Simulation summary

cleavage of the Ge–Ge bond in the Ge cluster model GeH2(GeH3)-GeH3 by aqueous OH⁻, explicit solvation by 2 extra waters, 1 molar etchant, direct channel, not via an adduct by PBE0-D3(BJ)/SMD//B3LYP-D4 (remark: this method missed its lab check; no saddle was found, so a constrained structure stands in for it) => ΔG(TS1) vs. separated reactants (Ge-O forms, Ge-Ge breaks, H transfer, 25 °C) 86.6 kJ mol⁻¹
reaction (CH3)2NNH2* → N(CH3)2* + NH2* on Ir(111) precovered with 1.9 hfac per nm², 1.61 nm² cell, hfac: hexafluoroacetylacetonate by rev-vdW-DF2 (remark: this method missed its lab check on clean surfaces' barriers) => activation energy from the adsorbed reactant 0.34 eV
a Si vacancy near the interface of nitrided SiO2 on the polar faces of 4H-SiC, 3.2 Å into the 4H-SiC from interface 1, the Si face, (0001), of 4H-SiC against nitrided SiO2, at a site bonded to 4 C by DFT-HSE06 (remark: one site in one model; this method missed its lab check) => defect level (-2/-3) above EV of 4H-SiC 2.77 eV, -2/-3 charge-transition level with respect to the 4H-SiC CBM, positive below it 0.37 eV, thermodynamic transition level ε(-2/-3) relative to the valence band maximum of amorphous SiO2 5.29 eV, trap level (-2/-3) below EC of a-SiO2 2.18 eV
clean (110) facet of InP, etch step HF(g) → F (on 1 In) + H (on 1 P) (HF splitting its H-F bond, starting over In and P), cell area 1.47 nm² by r2SCAN+rVV10 (remark: charges from the smooth valence density) => net Bader charge on the In atom involved in the reaction at the transition state 1.09 e, net Bader charge on the P atom involved in the reaction at the transition state -0.75 e, net Bader charge on the F atom involved in the reaction at the transition state -0.75 e, net Bader charge on the H atom involved in the reaction at the transition state 0.30 e
CaF2 (calcium difluoride) (space group Fm-3m, cubic), niobium substitutional on calcium by DD-RSH-CAM => 0–0 transition energy for hole capture starting from charge state +1 7.36 eV, Franck-Condon shift dFC for capture of a hole by a center of charge +1 2.21 eV, average vibrational quantum for hole capture by a center of charge +1 55 meV, lower bound to the Huang-Rhys S factor for hole capture at a centre in charge state +1 40.2, classical energy barrier for hole capture by multiphonon emission at charge +1 3.01 eV, emission peak energy for radiative hole capture in charge state +1 5.16 eV
substrate-free Hf0.5Zr0.5O2 film 6 cation layers thick, cut parallel to the (-111) plane of the monoclinic P21/c crystal, Hf and Zr on alternating planes, bare faces, 2 Ga_Hf + 1 V_O in each 44 Å² cell, dopants at the film centre by r2SCAN+rVV10 (remark: not checked against measurements; the k-mesh can miss a band edge) => ionization potential (IP) at the face with the higher vacuum level 6.92 eV, ionization energy (IE) on the side with the lower vacuum energy 6.80 eV, higher-vacuum-level-side electron affinity 3.11 eV, electron affinity Eea of the termination with the lower vacuum energy 3.00 eV, computed band-gap energy (counting any surface states) 3.80 eV
OH⁻-induced Si–Si cleavage of Si(OH)3-SiF3 in water (cluster model for Si), associative pathway, 3 additional explicit waters, etchant concentration 1 mol/L by ωB97M-V/C-PCM//B3LYP-D4 (remark: this method missed its lab check; a lower path may exist) => ΔG‡ at 25 °C (maximum rise in G from the reactants or any prior minimum) 78.9 kJ mol⁻¹
amorphous Ga-Zn mixed oxide with a molar Ga-to-Zn ratio of 2:1, O atom (bonded to 3 Ga at 1.85 to 1.89 Å), quenched structure 5, no defects by LAK on r2SCAN geometries (remark: such values missed their lab check; a learned potential made the glass) => ¹⁷O C_Q 5.85 MHz
rutile GeO2 (space group P42/mnm), Ga on Ge's site next to Sb on Ge's site, charge 0 by DFT-r2SCAN (remark: such values missed their lab check) => O 1s core-electron binding energy shift ΔCEBE referenced to defect-free bulk (initial-state model, mean of 2 atoms at a distance of 1.3 Å from the defect centre) -0.06 eV, O 1s core-electron binding energy shift ΔCEBE referenced to defect-free bulk (initial-state model, mean of 2 atoms at a distance of 2.4 Å from the defect centre) -0.44 eV, O 1s core-electron binding energy shift ΔCEBE referenced to defect-free bulk (initial-state model, mean of 2 atoms at a distance of 2.5 Å from the defect centre) 0.40 eV, initial-state O 1s core-level binding energy shift relative to the pristine crystal, averaged over 2 atoms at 3.2 Å from the defect center (lower value of 2 inequivalent site types at that distance) -0.55 eV, O 1s BE(defective) − BE(pristine), initial state only, 2-atom mean for the higher-valued of 2 kinds of site at 3.2 Å from the defect centre 0.42 eV, O 1s core-electron binding energy shift ΔCEBE referenced to defect-free bulk (initial-state model, mean of 2 atoms at a distance of 3.7 Å from the defect centre) 0.04 eV
Si(110):H (one H per top Si atom) after 7.2 nm⁻² of the H is displaced by I, reaction H(surface) + 1/2 I2(g) → I(surface) + 1/2 H2(g), 1.25 nm² supercell by rev-vdW-DF2//r2SCAN+rVV10 (remark: r2SCAN+rVV10 missed its lab check on metals; a rebuilt layer, which a real surface needn't reach) => mean energy change of the reaction on going from zero to this coverage -0.66 eV
solid Hg(C12H28NP2Se2)2 (C12H28NP2Se2 has SMILES CC(C)P(=[Se])(N=P([Se-])(C(C)C)C(C)C)C(C)C), molecular crystal, space group P-1, 2 formula units per primitive cell by r2SCAN+rVV10//rev-vdW-DF2 (remark: the same calculation in rev-vdW-DF2 missed its lab check on differences between like compounds) => static-lattice sublimation energy 220.1 kJ mol⁻¹, approximate solid-to-gas enthalpy change at 298 K (static energy change − 2RT) 215.2 kJ mol⁻¹
aqueous cleavage of the Si-O bond of Si(OH)3-OPO(OH)2 (a cluster model of phosphosilicate glass) by F⁻ with NH4⁺, associative mechanism, 3 additional explicit waters, preformed etchant complex at 1 mol/L by ωB97M-V/SMD//B3LYP-D4 (remark: this method missed its lab check) => ΔG‡ at 25 °C (maximum rise in G from the reactants or any prior minimum) 32.1 kJ mol⁻¹, log10(k_Eyring/s⁻¹) per bond at 25 °C with 1 mol/L pre-associated etchant 7.2
hydroxylated α-Al2O3(1-102), with 4.1 terminal OH and 4.1 bridging OH per nm², after adsorbing 4.9 HF per nm², reaction HF(g) → HF(surface, split or whole), 1.22 nm² supercell by HSE06//r2SCAN+rVV10 (remark: not checked against measurements; the starting surface has a lower form) => mean energy change of the reaction on going from zero to this coverage -1.93 eV, mean energy of reaction for raising the coverage from 3.3 per nm² to this value -1.46 eV
surface reaction MoI4* + SiI3* → MoI3* + SiI4* on the mixed Mo/Si-terminated (110) surface of tetragonal MoSi2 by RPBE//rev-vdW-DF2 (remark: close to its periodic image, so may depend on the cell's size; no saddle was found on the path) => E_max(proposed path) − ΣE(separately adsorbed reactants) 1.23 eV
NbSi2 (niobium disilicide) (space group P6_222, hexagonal), ruthenium substitutional on niobium, element-rich limits at μi = μi(pure element) or where a vacancy formation energy reaches zero, other compounds neglected by DFT-r2SCAN (remark: not checked against measurements) => dissolution energy of Ru from bulk Ru (Nb-rich) 0.85 eV, dissolution energy of Ru from bulk Ru (Si-rich) -0.76 eV
AlIr (space group Pm-3m, cubic), aluminum diffusion via vacancies, diffusion of a constituent element by DFT-r2SCAN (remark: not checked against measurements; the ideal crystal is unstable in this method; an upper bound; activation energies built on it missed their lab check) => migration energy for three-dimensional diffusion 2.47 eV
one CH4 molecule on free-standing graphene with a 16-atom hole (four rings, fused as in pyrene) whose 10 rim atoms are replaced by O by HSE06-D3(BJ) on r2SCAN+rVV10 geometries (remark: r2SCAN+rVV10 missed its lab check on the few such cases measured) => physical adsorption energy (negative = energetically favorable) -0.118 eV
gas-phase ligand-exchange reaction ReF6 + SiH2Cl2 → ReClF5 + SiH2ClF by transition-state theory with Eckart tunneling on r2SCAN-D4//ωB97X-D3(BJ) (remark: not checked against measurements; strong spin-orbit coupling is left out) => base-10 logarithm of the limiting high-pressure rate constant k∞ in cm³ molecule⁻¹ s⁻¹ at 100 °C -29.7, base-10 logarithm of the limiting high-pressure rate constant k∞ in cm³ molecule⁻¹ s⁻¹ at 200 °C -26.6, base-10 logarithm of the limiting high-pressure rate constant k∞ in cm³ molecule⁻¹ s⁻¹ at 300 °C -24.5, base-10 logarithm of the limiting high-pressure rate constant k∞ in cm³ molecule⁻¹ s⁻¹ at 400 °C -23.1
aqueous oxidation of the Si-H bond of SiH(CH3)2-H (a cluster model of hydrogen-rich SiC or SiCO) by HO2⁻, 3 extra explicit waters, c(etchant) = 1 mol/L, oxidation in one step by ωB97M-V/SMD//B3LYP-D4 (remark: this method missed its lab check) => electronic energy ΔE of the prereaction complex referenced to the free reactants -18.3 kJ mol⁻¹, electronic energy of the transition state relative to the separated reactants (Si-O forms, H-O forms, Si-H breaks, O-O breaks and H transfer) 43.5 kJ/mol, electronic energy of the exit-channel complex relative to the separated-reactant asymptote -478.5 kJ mol⁻¹
amorphous In-Ga oxide (In:Ga = 1:5), H atom (neighbours Ga at 1.58 Å (which has 4 O); nearest O at 2.46 and 2.54 Å) at an O vacancy holding one H (charge 0; as H on metal; the missing O was bonded to 3 Ga; nearest metals Ga at 1.8 Å, Ga at 2.1 Å, Ga at 2.1 Å, In at 3.2 Å and Ga at 3.4 Å) by DFT-r2SCAN (remark: not checked against measurements; a learned potential made the glass; it may ionize in a larger cell; this form is never the stable one in HSE06) => A_iso(¹H) 75.9 MHz, smallest-magnitude eigenvalue of the ¹H hyperfine matrix 73.5 MHz, ¹H A-tensor principal value (middle by absolute value) 74.7 MHz, ¹H HFCC (largest-magnitude principal component) 79.5 MHz
gas-phase reaction Hf(CH3)2Cp2 + HOSiH2OSiH2OH → Hf(OSiH2OSiH2OH)(CH3)2Cp + CpH, path: direct proton transfer from the second OH; second reactant: a molecular model of a pair of neighbouring silanols; surface modeled: silica by ωB97M-V//ωB97X-D3(BJ) => κ_Eck at 100 °C for the highest-lying TS 3.2, κ_Eck at 200 °C for the highest-lying TS 2, κ_Eck at 300 °C for the highest-lying TS 1.6, κ_Eck at 400 °C for the highest-lying TS 1.4
sinoite (disilicon dinitride oxide), boron substitutional on silicon adjacent to a phosphorus substitutional on silicon, charge -1, spin 1/2, about C1 symmetry, nucleus: Si with 1 O at 1.63 Å and 3 N at 1.71 to 1.74 Å, 3.16 Å from the atom with the most spin by DD-PBE0 on HSE06 geometries (remark: this charge is never the stable one; the isotropic part lacks core polarization) => ²⁹Si isotropic hyperfine coupling constant -58.8 MHz, ²⁹Si dipolar hyperfine coupling T (A∥ = a_iso + 2T) -3.56 MHz
InGaZnO4 (indium gallium zinc oxide) (space group P2/m, monoclinic), lithium substitutional on zinc adjacent to zinc on the gallium site, Ga and Zn ordered in rows, charge -1, spin 1/2, about C1 symmetry, nucleus: In with 6 O at 2.14 to 2.25 Å, 3.11 Å from the atom with the most spin by DFT-HSE06 => quadrupolar coupling constant CQ of ¹¹⁵In 193 MHz, EFG asymmetry parameter η 0.45, atomic spin population (Voronoi partitioning) -0.002 electrons, site-projected net spin of s character (PAW sphere) -0.001 electrons, PAW-sphere p spin population of the atom -0.002 electrons
pristine cobalt (0001) substrate, C atom (bonded to H, 2 C and Pt, and to Co of the surface; one of 2 alike) of intact adsorbed Pt(MeCp)Me3, surface coverage 1.19 nm⁻² by r2SCAN on r2SCAN+rVV10 geometries (remark: at best metastable, as a reacted form is lower) => atoms-in-molecules (AIM) charge on C in the ground state -0.23 e, C Bader charge (core-hole state, incl. hole charge) -1.24 e, adsorbate Bader electron gain in the core-hole state (overstates charge transfer) 0.70, spread of the C 1s initial-state shifts across like atoms (highest minus lowest) 0.10 eV
amorphous In-Zn mixed oxide with a molar In-to-Zn ratio of 1:3, Zn atom (bonded to 3 O; to 4 O without the defect; 2.82 Å from the defect) at an O vacancy with one H 3.7 Å away (charge -1; as H on metal; the missing O was bonded to 4 Zn; the metals nearest to the vacant site are Zn at 1.3 Å, Zn at 1.7 Å, Zn at 1.7 Å, Zn at 2.8 Å and In at 3.3 Å) by DFT-r2SCAN (remark: such values missed their lab check; a learned potential made the glass; it may ionize in a larger cell; metals trap two of the electrons, and in HSE06 such forms are almost never as stable as charge +1; includes a lasting rearrangement of the glass) => ⁶⁷Zn quadrupole coupling C_Q (eQV_zz/h) 52.9 MHz, EFG asymmetry parameter η 0.17
bare GaAs(110), etch step *GaCl2 + Cl2(g) → *GaCl2-Cl + Cl (on 1 As), where Cl is shared with Ga (Cl2 splitting its Cl-Cl bond; once the site has reacted with 2 Cl2), 1.35 nm² cell by r2SCAN+rVV10 (remark: not checked against measurements; a barrierless path may exist; a higher saddle may lie on the way; a lower path may exist; the molecule first splits at other atoms; the saddle covers only a later part of the step) => energy barrier measured from the path's initial state 0.28 eV, transition-state energy relative to the separated reactants -3.08 eV
diamond-cubic Ge (space group Fd-3m), Cd on Ge's site, at the measured lattice, charge 0, spin 1, about C3v symmetry, nucleus: Ge with 4 Ge at 2.41 to 2.45 Å, 2.41 Å from the atom with the most spin, mean of 3 alike by r2SCAN on HSE06 geometries (remark: probably depends on the cell's size; sensitive to the k-mesh; the isotropic part lacks core polarization) => isotropic ⁷³Ge hyperfine constant 0.38 MHz, anisotropic ⁷³Ge hyperfine coupling constant b (A∥ = a + 2b) -0.27 MHz
BN (space group F-43m), interstitial W, neutral by PBEsol (partly with r2SCAN force constants) + T-matrix and Boltzmann transport (remark: the same calculation in r2SCAN missed its lab check; from a small supercell, whose images affect the defect strongly) => phononic thermal conductivity at 300 K with 1 × 10¹⁷ defects per cubic centimeter 854 W/m-K, κ_lat(300 K) at a defect concentration of 1×10¹⁸ cm⁻³ 770 W/m-K, phonon contribution to the thermal conductivity at 300 K with 1 × 10¹⁹ defects per cm³ 480 W/m-K, lattice thermal conductivity at 300 K for a defect concentration of 1 × 10²⁰ cm⁻³ 149 W/m-K
monoclinic hafnium(IV) oxide, calcium substitutional on hafnium adjacent to the copper interstitial, charge +2, spin 1/2, about C1 symmetry, nucleus: O with 3 Hf at 2.02 to 2.11 Å, 4.91 Å from the atom with the most spin by DFT-HSE06 => PAW-sphere p spin population of the atom 0.017 electrons
wurtzite gallium mononitride, manganese substitutional on gallium adjacent to a silicon substitutional on gallium, charge 0, Cs symmetry, local vibrational mode: the highest of 8, mainly a stretch of N-Si by DFT-r2SCAN => harmonic frequency 828 cm⁻¹, harmonic vibrational frequency with silicon-30 substituted for the defect's silicon-28 atom 822 cm⁻¹, harmonic LVM frequency for ¹⁵N instead of ¹⁴N at one nitrogen located 1.74 Å from the defect silicon 809 cm⁻¹
HfCp2Cl adsorbed on Hf/N-terminated HfN(100) by optB88-vdW//rev-vdW-DF2 (remark: the same calculation in rev-vdW-DF2 missed its lab check) => formation energy taking Hf(s), CH4(g), HCl(g) and H2(g) as the reference states 6.04 eV
wurtzite InN (space group P63mc), Si on In's site, charge +1, no free-carrier scattering, 1e20 defects/cm³, averaged over directions by PBEsol (partly with r2SCAN force constants) + T-matrix and Boltzmann transport (remark: the same calculation in r2SCAN missed its lab check on dopants that give free carriers; the defect's scattering is probably a little low; the host's gap nearly or wholly closes in this functional) => thermal conductivity (lattice part, 200 K) 85.0 W/m-K, thermal conductivity (lattice part, 400 K) 44.9 W/m-K, thermal conductivity (lattice part, 600 K) 30.8 W/m-K